{"formula": "Y2Sc2InN5", "sg": "I4/mmm", "case": "(110) surface, 9.5 Å film", "xc": "r2SCAN+rVV10", "electron affinity [eV]": 2.91}
{"formula": "AlBAsSb(11-20) surface", "sg": "R3m, No. 160", "case": "d_slab = 3.9 Å", "xc": "r2SCAN+D3(BJ)", "electron affinity [eV]": 3.97}